Crystal; Case; Functional; Remark; Result
Si₀.₅Ge₀.₅(100)-(2×1) with the dangling bond of each dimer atom saturated by one H; reaction Ge-H* + Si3H8 → Ge-SiH(SiH3)2* + H2, 1.22 nm² surface unit cell, gas-phase pressure of 10 Pa; transition-state theory on r2SCAN+rVV10; "not checked against measurements; one random arrangement of the alloy"; "log10 of the prefactor of desorption of the gaseous product in s⁻¹ at 250 °C 12.2; log10 of the rate coefficient for desorption of the gaseous product in s⁻¹ at 250 °C 12.5"
bare TiN(100); "reaction [C11H19O2]* + Ru(tmm)(CO)3 → [C11H19O2]Ru(tmm)(CO)2* + CO (Ru(tmm)(CO)3 = tricarbonyl(trimethylenemethane)ruthenium) at a full inhibitor layer of 2,2,6,6-tetramethyl-3,5-heptanedione (enol) (bound by Hthd → C11H19O2* + ½ H2; 1.7 per nm²), 1.78 nm² cell, gas at 10 Pa"; transition-state theory on optB88-vdW//r2SCAN+rVV10; "not checked against measurements; from a constrained structure, not a true saddle; the final products' energy is unknown; with estimated vibrations"; "log10(net TOF / s⁻¹) at 150 °C, without competing reactions -48.6; log10(net TOF / s⁻¹) at 250 °C, without competing reactions -39.8; log10(net TOF / s⁻¹) at 350 °C, without competing reactions -33.7"
amorphous Si₃N₄ functionalized with fluorine at 4.3 atoms/nm² and NH at 4.3 groups/nm²; "reaction Hf(OtBu)4 → Hf(OtBu)3* + OtBu* (opening one of the surface's Si-N bonds; Hf(OtBu)4 = tetrakis(tert-butoxo)hafnium), 1.16 nm² supercell"; ωB97M-V//r2SCAN+rVV10; "r2SCAN+rVV10 missed its lab check on barriers; a higher saddle may lie on the way; crowded by its periodic images; its edge-sharing tetrahedra may be unusually reactive; one patch of a glass that a learned potential made; the slab has a lower form"; "transition-state energy relative to the adsorbed state 0.58 eV; E_TS relative to the separated reactants -0.83 eV"
H/Si(110) (1 H on each first-layer Si); reaction Si-H* + Ge2H6 → Si-GeH3* + GeH4, 1.25 nm² surface unit cell, gas-phase pressure of 10 Pa; transition-state theory on optB88-vdW//r2SCAN+rVV10; "r2SCAN+rVV10 missed its lab check on sticking probabilities; a lower path may exist; an upper limit; with estimated vibrations"; "log10(net TOF / s⁻¹) at 150 °C, without competing reactions -22.7; log10(net TOF / s⁻¹) at 250 °C, without competing reactions -18.3; log10(net TOF / s⁻¹) at 350 °C, without competing reactions -15.2; log10(net TOF / s⁻¹) at 450 °C, without competing reactions -12.9"
Ru(0001) (clean surface); "reaction HfCl4 → HfCl4* (between the inhibitors) at a full inhibitor layer of butyltrihydroxysilane (bound by Si(nBu)(OH)3 → SiC4H11O3* + ½ H2; 5.1 per nm²), less one molecule per cell,, 1.57 nm² supercell"; rev-vdW-DF2//r2SCAN+rVV10; "not checked against measurements; the reference layer relaxed to a lower form; the top may be a constrained point on the way into the layer"; "E_TS relative to the separated reactants 0.59 eV; transition-state energy relative to the adsorbed state 0.94 eV"
OH-terminated wz-CoO(0001), 5.7 bridge-bonded OH per nm², a model for cobalt's native oxide; "MoO2Cl2 adsorbed on a full inhibitor layer of acetylacetone (enol) (bound by Hacac + OH* → C5H7O2* + H2O; 2.8 per nm²), 1.40 nm² surface unit cell, gas-phase pressure of 10 Pa"; transition-state theory on r2SCAN+rVV10; "not checked against measurements; with estimated vibrations"; log10 of the equilibrium fractional coverage by the intact molecule at 400 °C, ignoring reactions 0.0
bare NiSi(010), in the setting Pnma, whose b is the shortest axis; "reaction Hf(NMe2)4 → Hf(NMe2)3* + NMe2* (with further changes of bonds; Hf(NMe2)4 = tetrakis(dimethylamido)hafnium), 1.13 nm² cell, gas at 10 Pa"; transition-state theory on r2SCAN+rVV10; "this method missed its lab check on sticking probabilities; a lower path may exist; crowded by its periodic images; other bonds change too; the slab has a lower form"; "Arrhenius activation energy of the reaction from the adsorbed state at 250 °C 1.00 eV; log10 of the prefactor of the reaction from the adsorbed state in s⁻¹ at 250 °C 13.6; log10 of the surface reaction rate constant relative to the adsorbed state, k in s⁻¹, T = 250 °C 4.0; log10 of the rate constant of the reverse reaction in s⁻¹ at 250 °C 0.1; log₁₀ of the forward reaction rate per surface site (s⁻¹) at 250 °C, back reaction ignored 3.7"
bare tetragonal W2N(001), of the β-Mo2N type; "reaction Ru(EtCp)2 → C14H17Ru* + H* (by C-H scission, on the surface's metal atoms; Ru(EtCp)2 = bis(ethylcyclopentadienyl)ruthenium), 1.46 nm² cell"; r2SCAN+rVV10; "crowded by its periodic images; the slab has a lower form"; "d_TS(C–H) of the bond cleaved in the reaction 1.52 Å; lower limit of the transition-state imaginary frequency 898 cm⁻¹; zero-point correction to the activation energy measured from the separated reactants -0.36 eV"
amorphous MoO₃ slab with a surface OH density of 4.1 per nm², modeling the native oxide on molybdenum; "reaction [C5H4N]H* + MoO2Cl2 → [C5H4N]MoO2Cl* + HCl at a full inhibitor layer of pyridine (bound by pyridine → C5H4N* + H*; 2.0 per nm²), 1.46 nm² surface unit cell, gas-phase pressure of 10 Pa"; transition-state theory on optB88-vdW//r2SCAN+rVV10; "not checked against measurements; a structure isn't fully relaxed; from a constrained structure, not a true saddle; its electronic state is in doubt; one patch of a glass that a learned potential made; with estimated vibrations"; log10 of the surface reaction rate constant relative to the adsorbed state, k in s⁻¹, T = 400 °C 3.3
amorphous HfO2 with 6.7 OH per nm²; "reaction O-H* + Hf(NMe2)4 → O-Hf(NMe2)3* + HNMe2 (Hf(NMe2)4 = tetrakis(dimethylamido)hafnium) at a full inhibitor layer of 1-octanethiol (bound by OctSH + OH* → C8H17S* + H2O; 4.2 per nm²), less one molecule per cell,, 1.19 nm² cell"; rev-vdW-DF2//r2SCAN+rVV10; "not checked against measurements; an unconfirmed saddle; one patch of a glass that a learned potential made"; "E_TS relative to the separated reactants 1.07 eV; transition-state energy relative to the adsorbed state 1.76 eV; ΔE_TS = E_TS(with inhibitor) − E_TS(without inhibitor), best site on each surface 2.73 eV"
Cu(100) (clean surface); "reaction [C4H9S]* + HfCl4 → Cl* + [C4H9S]HfCl3 at a full inhibitor layer of butanethiol (bound by BuSH → C4H9S* + ½ H2; 5.9 per nm²), less one molecule per cell,, 1.01 nm² supercell"; r2SCAN+rVV10; the reference layer relaxed to a lower form; "net Bader charge of the reacting Cu atom at the TS 0.19 e; net Bader charge of the reacting S atom at the TS -0.58 e; net Bader charge of the reacting Hf atom at the TS 2.28 e; net Bader charge of the reacting Cl atom at the TS -0.65 e"
hydroxylated rutile SnO2(110), with 4.7 terminal OH and 4.7 bridging OH per nm²; reaction Ru(tmm)(CO)3 → Ru(tmm)(CO)2* + CO (Ru(tmm)(CO)3 = tricarbonyl(trimethylenemethane)ruthenium), 1.29 nm² cell, gas at 10 Pa; transition-state theory on optB88-vdW//r2SCAN+rVV10; "r2SCAN+rVV10 missed its lab check on sticking probabilities; sensitive to the slab's thickness; with estimated vibrations"; "log10(net TOF / s⁻¹) at 150 °C, without competing reactions -11.1; log10(net TOF / s⁻¹) at 250 °C, without competing reactions -8.9; log10(net TOF / s⁻¹) at 350 °C, without competing reactions -7.4; log10(net TOF / s⁻¹) at 450 °C, without competing reactions -6.3"
amorphous Al₂O₃ bearing 7.2 fluorine atoms per square nanometer; "reaction Ru(tmm)(CO)3 → Ru(tmm)(CO)2* + CO (Ru(tmm)(CO)3 = tricarbonyl(trimethylenemethane)ruthenium) at a full inhibitor layer of (dimethylamino)trimethylsilane (bound by SiMe3(NMe2) → SiMe3(NMe2)*; 0.9 per nm²), 1.11 nm² surface unit cell, gas-phase pressure of 10 Pa"; transition-state theory on optB88-vdW//r2SCAN+rVV10; "not checked against measurements; one patch of a glass that a learned potential made; the slab has a lower form; with estimated vibrations"; "log10(net TOF / s⁻¹) at 150 °C, without competing reactions -8.5; log10(net TOF / s⁻¹) at 250 °C, without competing reactions -6.9; log10(net TOF / s⁻¹) at 350 °C, without competing reactions -5.7"
Mo(110) (clean surface); "reaction [C6H5N]H* + InCp → [C6H5N]In* + CpH (InCp = (cyclopentadienyl)indium) at a full inhibitor layer of aniline (bound by aniline → C6H6N* + ½ H2; 2.6 per nm²), 1.54 nm² surface unit cell, gas-phase pressure of 10 Pa"; transition-state theory on optB88-vdW//r2SCAN+rVV10; "not checked against measurements; an unconfirmed saddle; with estimated vibrations"; "Arrhenius activation energy of the reaction from the adsorbed state at 250 °C 1.50 eV; log10 of the surface reaction rate constant relative to the adsorbed state, k in s⁻¹, T = 250 °C -2.3; log10 of the rate constant of the reverse reaction in s⁻¹ at 250 °C 5.3; log10 of the fraction of impinging molecules that react at 250 °C -13.5"
disordered RuO2 layer on Ru(0001), with 3.8 OH per nm² (a model of ruthenium's native oxide); "reaction C3H9Si* + H2O → C3H10OSi + H* at a full inhibitor layer of (dimethylamino)trimethylsilane (bound by SiMe3(NMe2) + H* → SiC3H9* + C2H7N; 2.5 per nm²), 1.57 nm² cell, gas at 10 Pa"; transition-state theory on rev-vdW-DF2//r2SCAN+rVV10; "r2SCAN+rVV10 missed its lab check on layers' densities and losses; a higher saddle may lie on the way; a lower path may exist; its electronic state is in doubt; one patch of a glass that a learned potential made; with estimated vibrations"; log10 of the surface reaction rate constant relative to the adsorbed state, k in s⁻¹, T = 250 °C -4.9
hydroxylated wurtzite ZnO(0001), with 5.6 bridging OH per nm²; bis(ethylcyclopentadienyl)ruthenium adsorbed, 1.08 nm² cell; ωB97M-V//r2SCAN+rVV10; "not checked against measurements; the polar slab has an unscreened field"; adsorption energy for molecular (undissociated) adsorption, negative if favorable -1.19 eV
W(110) (clean surface); "reaction MoCl5 → MoCl5* (between the inhibitors) at a full inhibitor layer of FC6H4NH2 (bound by FC6H4NH2 → C6H5NF* + ½ H2; 2.7 per nm²), 1.48 nm² surface unit cell, gas-phase pressure of 10 Pa"; transition-state theory on rev-vdW-DF2//r2SCAN+rVV10; "not checked against measurements; each molecule is taken to wait as the bound ion; from a constrained structure, not a true saddle; the adsorbed precursor is ionized, so this holds only at about one per cell; the inhibitors move aside, over an unknown barrier; the top may be a constrained point on the way into the layer; with estimated vibrations"; "Arrhenius activation energy of the reaction from the adsorbed state at 400 °C 1.77 eV; log10 of the surface reaction rate constant relative to the adsorbed state, k in s⁻¹, T = 400 °C -1.5"
bare CoSi2(111), ending in a Si-Co-Si trilayer; "reaction Hf(NMe2)4 → C8H23HfN4* + H* (by C-H scission; Hf(NMe2)4 = tetrakis(dimethylamido)hafnium) at a full inhibitor layer of butanethiol (bound by BuSH → C4H9S* + H*; 3.6 per nm²), 1.10 nm² cell, gas at 10 Pa"; transition-state theory on r2SCAN+rVV10; "not checked against measurements; a product has no bond to the surface, and might desorb; from a constrained structure, not a true saddle; with estimated vibrations"; log10 of the rate constant of the reverse reaction in s⁻¹ at 250 °C 7.4
Ta(110) (clean surface); "MoCl5 adsorbed on a full inhibitor layer of aniline (bound by aniline → C6H6N* + ½ H2; 2.4 per nm²), less one molecule per cell,, 1.23 nm² surface unit cell, gas-phase pressure of 10 Pa"; transition-state theory on optB88-vdW//r2SCAN+rVV10; "not checked against measurements; with estimated vibrations"; log10 of the equilibrium fractional coverage by the intact molecule at 400 °C, ignoring reactions 0.0
Pt(111) (clean surface); "MoCl5 adsorbed on a full inhibitor layer of butylphosphonic acid (bound by BuPO3H2 → PC4H10O3* + ½ H2; 4.8 per nm²), less one molecule per cell,, 1.67 nm² supercell"; transition-state theory on rev-vdW-DF2//r2SCAN+rVV10; "not checked against measurements; the reference layer relaxed to a lower form; with estimated vibrations"; "Arrhenius parameter E_a of molecular desorption at 400 °C 1.28 eV; log10 of the molecular desorption rate constant in s⁻¹ at 250 °C 5.8; log10 of the molecular desorption rate constant in s⁻¹ at 400 °C 8.6; log10 of the molecular desorption rate constant in s⁻¹ at 550 °C 10.3"
distorted bare cubic TaN(100) surface; reaction aniline → NHPh* + H* (by N-H scission, with the H going to the surface's N), 1.54 nm² surface unit cell, gas-phase pressure of 10 Pa; transition-state theory on optB88-vdW//r2SCAN+rVV10; "r2SCAN+rVV10 missed its lab check on sticking probabilities; a structure isn't fully relaxed; its electronic state is in doubt; the ideal slab's distortion is peculiar to this cell; the product can fall back, so it assumes a further step that takes 1 s; with estimated vibrations"; "log10(net TOF / s⁻¹) at 150 °C, without competing reactions -3.8; log10(net TOF / s⁻¹) at 250 °C, without competing reactions -3.0; log10(net TOF / s⁻¹) at 350 °C, without competing reactions -2.4; log10(net TOF / s⁻¹) at 450 °C, without competing reactions -2.2"
Cu2O(100) with 5.6 bridging OH per nm² (a model of copper's native oxide); "reaction [C2H5O]* + HfCl4 → Cl* + [C2H5O]HfCl3 at a full inhibitor layer of ethanol (bound by EtOH + OH* → C2H5O* + H2O; 5.6 per nm²), less one molecule per cell,, 1.43 nm² cell"; HSE06-D3(BJ)//r2SCAN+rVV10; "not checked against measurements; from a constrained structure, not a true saddle; the top may be a constrained point on the way into the layer"; E_TS relative to the separated reactants -0.15 eV
clean NiAl(110) surface; reaction HfCp(NMe2)3 → Hf(NMe2)3* + C5H5* (HfCp(NMe2)3 = (cyclopentadienyl)tris(dimethylamido)hafnium), 0.92 nm² supercell; optB88-vdW//r2SCAN+rVV10; "r2SCAN+rVV10 missed its lab check on barriers; a lower path may exist; crowded by its periodic images"; "transition-state energy relative to the adsorbed state 2.01 eV; E_TS relative to the separated reactants 0.55 eV"
a-WO₃ with 4.1 OH/nm² (W native oxide model); "reaction O-H* + MoCl5 → O-MoCl4* + HCl at a full inhibitor layer of ethanol (bound by EtOH + OH* → C2H5O* + H2O; 3.4 per nm²), less one molecule per cell,, 1.46 nm² supercell"; HSE06-D3(BJ)//r2SCAN+rVV10; "not checked against measurements; one patch of a glass that a learned potential made"; reaction energy to the fully separated products, referenced to the separated reactants 0.56 eV
amorphous SiO₂ with 4.1×10¹⁴ OH/cm²; "tricarbonyl(trimethylenemethane)ruthenium adsorbed on a full inhibitor layer of phenol (bound by phenol + OH* → C6H5O* + H2O; 4.1 per nm²), less one molecule per cell,, 1.45 nm² supercell"; r2SCAN+rVV10; "one patch of a glass that a learned potential made; the slab has a lower form"; "minimum interatomic distance between O of the adsorbed molecule and H of the inhibitor layer 2.57 Å; Δz of the precursor's Ru from the undisturbed layer's top heavy atom, positive above it 0.6 Å; q_Bader of the adsorbed molecule 0.00 e"